Calculated properties

[RPBE//r2SCAN+rVV10] non-crystalline SiO2 with 4.1 surface OH per nm², reaction O-H* + O-NbCl4* → (O)2NbCl3* + HCl (later ligand exchange; following O-H* + NbCl5 → O-NbCl4* + HCl; the grafted Nb is bonded to one O and one OH of the surface), 1.45 nm² surface cell (remark: not checked against measurements; one patch of a glass that a learned potential made): ΔE_rxn (separated products) = 0.07 eV, reaction energy to the separated products at the best site found = 0.08 eV, energy of reaction to the adsorbed products (desorption not included) = 0.24 eV, desorption energy of the volatile product = -0.17 eV
[HSE06 at r2SCAN's lattice] wurtzite gallium(III) nitride, Fe-Mg pair (Fe_{Ga}–Mg_{Ga}), charge 0, Cs symmetry, local vibrational mode: the 2nd highest of 3, in a phonon gap (remark: its lab check passed, but had no case like this): ω_harm = 372 cm-1
[optB88-vdW on rev-vdW-DF2 geometries] clean rutile TiO2(110), ordered monolayer of the carboxylic acid C7H5F9O2 (R-COOH → RCOO* + H*, R = 1H,1H,2H,2H-perfluorohexyl, H* on a surface anion) (remark: this kind of calculation missed its lab check; sensitive to the slab's thickness; at one density or more, protons moved, so the layer isn't quite the equation's product): surface density that minimises the energy per adsorbed molecule (2.09, 2.61 and 3.49 compared) = 2.09 molecules/nm²
[r2SCAN] F at the fcc Au Σ5 (210)[001] symmetric tilt GB, A = 0.76 nm² per solute (remark: only its sign was checked against measurements): free-surface minus interface segregation energy per solute atom (Rice-Wang, negative = embrittling), with the solute at its as-cleaved surface site = -0.44 eV, Δ(2γ_int), solute left at its as-cleaved site = -0.09 J m-2
[harmonic transition-state theory on optB88-vdW//rev-vdW-DF2] the reaction AlH3(N(CH3)3)* → AlH2(N(CH3)3)* + H* on Al-terminated Al3Ta(110) precovered with 7.2 Cl per nm², 1.4 nm² cell (remark: the same calculation in rev-vdW-DF2 missed its lab check on clean surfaces' barriers; the layer has a lower arrangement that the search missed; the surface itself rearranges; may include a further rebuilding of the surface; may be too fast, as any rise to the separated fragments isn't counted): log10 of the reactive sticking coefficient at 300 °C, neglecting site blocking by the layer = 0.0
[PBEsol on HSE06 geometries] m-zirconium dioxide, Ga-Nb pair (Ga_{Zr}–Nb_{Zr}), charge +1, spin 1/2, about C1 symmetry, nucleus: Ga with 6 O at 1.91 to 2.15 Å, part of the defect, 2.15 Å from the atom with the most spin (remark: a lower, rearranged state exists): nuclear quadrupole coupling constant (NQCC) of gallium-69 = 18.2 MHz, local spin population from Voronoi analysis = -0.007 electrons
[harmonic transition-state theory on optB88-vdW//rev-vdW-DF2] transfer of one hydrogen atom from HCHO* to the surface, leaving HCO*, on Rh(111) initially covered with 1.9 EtCp groups/nm², surface cell area 1.57 nm² (remark: the same calculation in rev-vdW-DF2 missed its lab check on clean surfaces' barriers): log10(kf/s⁻¹) at 200 °C = 11.8, log10(kf/s⁻¹) at 300 °C = 12.0, log10(kf/s⁻¹) at 400 °C = 12.2, log₁₀(k_−1/s⁻¹), reverse step, per site with θ = 1 for each reacting adsorbate, T = 300 °C = 6.4
[HSE06] zinc-blende aluminum arsenide, vanadium-on-Al substitution, ground-state configuration in each charge state (remark: not checked against measurements): relaxation volume of the defect with charge 0 = 2.5 Å^3, dE_f/dε for biaxial strain in the (001) plane, tension positive, q = 0 = -12 meV/%, slope of defect formation energy vs. axial tensile strain, uniaxial stress in the [110] direction, q = 0 = -6 meV/%
[HSE06 on r2SCAN geometries] amorphous InGaZnO_x (In/Ga/Zn molar ratio 2/1/3), Zn atom (bonded to 4 O; 3.88 Å from the defect) at interstitial H (charge -1; as a hydroxyl; nearest metals Zn at 2.5 Å, Zn at 2.5 Å, In at 2.7 Å, Ga at 2.7 Å and Zn at 3.2 Å) (remark: such values missed their lab check; a learned potential made the glass; it may ionize in a larger cell; metals trap two of the electrons, and in HSE06 such forms are almost never as stable as charge +1): ⁶⁷Zn C_Q = 27.3 MHz
[HSE06 on r2SCAN geometries] amorphous In-Ga-Zn oxide (In:Ga:Zn = 3:2:1), O atom (bonded to 3 In and 1 Zn; 3.43 Å from the defect) at interstitial H (charge -1; as a hydroxyl; nearest metals Ga at 2.3 Å, In at 2.5 Å, Ga at 2.5 Å, In at 2.6 Å and In at 2.9 Å) (remark: such values missed their lab check; a learned potential made the glass; metals trap two of the electrons, and in HSE06 such forms are almost never as stable as charge +1; includes a lasting rearrangement of the glass): ¹⁷O QCC (C_Q) = 3.08 MHz
[HSE06] wurtzite aluminum nitride, Sc-vacancy pair (Sc_{Al}–Va_{N}), charge +2, spin 1/2, about Cs symmetry, nucleus: Al with 3 N at 1.82 to 1.84 Å, 3.25 Å from the atom with the most spin, mean of 2 alike: ²⁷Al quadrupolar coupling constant = 23.8 MHz, asymmetry of the EFG tensor = 0.17, local spin population from Voronoi analysis = 0.211 electrons, s-orbital spin population in the atom's PAW sphere = 0.006 electrons, integrated p spin density inside the atomic PAW sphere = 0.028 electrons, atomic d spin population ρd (PAW sphere) = 0.009 electrons
[r2SCAN+rVV10] one adsorbed niobium atom at a step with a triangular microfacet (B type) on the (0001) surface of ruthenium (remark: this method missed its lab check on barriers; the slab's magnetism may be an artefact): upper-terrace diffusion barrier (hopping) = 0.512 eV, Ea for hopping along the step foot = 0.557 eV, barrier for adatom descent by rolling over the step edge, from the upper-edge site = 0.996 eV, Ehrlich–Schwöbel barrier via hopping (saddle-point energy at the step minus that on the terrace) = 0.746 eV, exchange barrier for interlayer transport down the step, measured from the upper-edge site = 0.502 eV, additional step-edge barrier for exchange descent, taken as descent saddle energy minus terrace saddle energy = 0.253 eV
[rev-vdW-DF2] subsurface interstitial F under the Co/Si-terminated CoSi2(110) surface, the most weakly bound atom of an adsorbed layer of 9.9 F atoms/nm² (8 per cell), with the others left on the surface, most stable site 2.15 to 4.3 Å deep (remark: this method missed its lab check on pure metals; the layer reconstructs the surface, and other reconstructions may be lower; a host atom moved far off its site; reference state: metastable, as a structure with a displaced host atom lies lower): energy relative to adsorbed F = 2.85 eV
[PBE0-D3(BJ)//ωB97X-D3(BJ)] gaseous AlMe2(NC4H8), name: dimethyl(pyrrolidino)aluminium (remark: not checked against measurements): AIE = 7.27 eV
[LAK on r2SCAN geometries] In2O3 in the amorphous state, O atom (neighbours In at 2.13 Å (which has 4 O), In at 2.16 Å (6 O), In at 2.19 Å (5 O); 2.75 Å from the defect) at interstitial H (charge -1; as H on metal; nearest metals In at 1.8 Å, In at 2.0 Å, In at 3.1 Å, In at 3.2 Å and In at 3.2 Å) (remark: such values missed their lab check; a learned potential made the glass; usually not the lowest form at this charge): ¹⁷O QCC (C_Q) = 3.93 MHz, asymmetry ηQ of the quadrupole coupling tensor = 0.54
[r2SCAN+rVV10] polar orthorhombic (Pca21) Hf0.5Zr0.5O2 with Y on 3.12% of the cation sites and H on 1.56% of the anion sites, stress-free, one quasi-random Zr16Hf15YO63H cell, uniform polarization reversal through the tetragonal structure (remark: not checked against measurements): ferroelectric switching barrier = 57.9 meV per formula unit, total energy change on polarization reversal with the dopant configuration frozen = 8.0 meV per formula unit, spontaneous polarisation along c, taken as half the switched charge = 51.8 μC/cm2
[RPBE] diffusion of the pair of substitutional Co and a vacancy on Si sites along the (131) twin boundary in C54 TiSi2, axes labelled shortest to longest as a, b, c (remark: not checked against measurements): point-defect segregation energy from bulk TiSi2 (negative if exothermic) = -2.00 eV
[HSE06 ΔSCF] Si(001)–HfSiO4 interface, Hf atom (bonded to 4 O at 1.92 to 2.27 Å and 1 Si at 2.81 Å; 2.0 Å from the defect's centre; 1.6 Å into the amorphous HfSiO4 from the interface) at an O vacancy (charge 0; 2.8 Å into the amorphous HfSiO4 from the interface) in a stack (remark: atoms' shifts narrowly missed their lab check; one small model of the interface; includes a wider rearrangement of the stack; atoms move off their sites; the frozen core made Hf's shifts 21% too large in test molecules): ΔBE(Hf 4f) vs. the interior mean of defect-free amorphous HfSiO4 = -1.05 eV
[RPBE] substitutional Al at a Si site of the coincidence interface joining Si-terminated NiSi2(111) to O-terminated alpha-quartz SiO2(0001), 1 solute per 0.88 nm², 7:4 surface unit cell match, twist angle 19.1°, SiO2 strain 2.4% and 2.4% (remark: not checked against measurements; an idealized interface, with no sites tried inside the SiO2; the partner has distorted): minimum segregation energy over all sites, relative to a substitutional site in bulk NiSi2 (negative if bound) = -0.33 eV
[HSE06] HfO2 (Pca21), Ti on Hf's site next to Zr on Hf's site, charge +1, spin 1/2, about C1 symmetry, nucleus: Hf with 7 O at 2.03 to 2.26 Å, 2.26 Å from the atom with the most spin (remark: a lower, rearranged state exists; the electron may be partly the host's own): local spin population from Voronoi analysis = -0.005 electrons, atomic d spin population ρd (PAW sphere) = -0.005 electrons
[ωB97M-V/C-PCM//B3LYP-D4] aqueous cleavage of the Si-O bond of Si-OH at a corner of the cage Si4O6, whose other corners bear H (a cluster model of SiO2) by acid hydrolysis with H3O⁺, 3 additional explicit H₂O, etchant at 1 mol L⁻¹, associative reaction path (remark: this method missed its lab check; probably too high, as the hydronium must stay beside the bond): Gibbs energy change ΔG for forming the prereaction complex from the separated reactants at 25 °C = 36.7 kJ/mol, ΔG‡(TS1) vs. separated reactants (Si–O formation, 25 °C) = 77.5 kJ/mol, relative free energy ΔG of the adduct IM1 at 25 °C (separated reactants taken as zero) = 73.4 kJ/mol, G(TS2) − G(separated reactants) for H transfer at 25 °C = 79.1 kJ/mol, G_rel of intermediate 2 (adduct, 25 °C, reference: reactants at infinite separation) = 71.6 kJ/mol, ΔG(TS3, H transfer) vs. separated reactants at 25 °C = 83.5 kJ/mol
[r2SCAN] CuAu (P4/mmm), cleavage fracture on (001) planes, L1_0 structure, cleaved between layers 1.79 Å apart into Cu- and Au-terminated surfaces: rigid decohesion energy at an opening of 0.15 Å = 0.078 J m-2, rigid decohesion energy at an opening of 0.3 Å = 0.268 J m-2, rigid decohesion energy at an opening of 0.45 Å = 0.519 J m-2, rigid decohesion energy at an opening of 0.6 Å = 0.801 J m-2, rigid decohesion energy at an opening of 0.8 Å = 1.168 J m-2, rigid decohesion energy at an opening of 1.05 Å = 1.571 J m-2
[HSE06 on r2SCAN geometries] amorphous ternary oxide containing indium and gallium in a mole ratio of 2 to 1, Ga atom (bonded to 5 O; 3.36 Å from the defect) at an O vacancy (charge 0; the missing O was bonded to 2 In and 2 Ga; nearest metals Ga at 1.6 Å, In at 2.1 Å, Ga at 2.2 Å, In at 2.4 Å and Ga at 3.4 Å) (remark: such values missed their lab check; a learned potential made the glass; the structure isn't a minimum in HSE06): ⁷¹Ga quadrupole coupling C_Q (eQV_zz/h) = 7.7 MHz
[BEEF-vdW on rev-vdW-DF2 geometries] unmodified aluminum (111), ordered monolayer of the phosphonic acid C6H6F9O3P (R-PO(OH)2 → RPO3H* + ½ H2, R = 1H,1H,2H,2H-perfluorohexyl), areal density 2.9 nm⁻², 1-molecule supercell (remark: not checked against measurements; a thicker slab binds a little more weakly): reaction energy per molecule relative to the uncoated surface and gas-phase molecules (negative = favorable) = -2.64 eV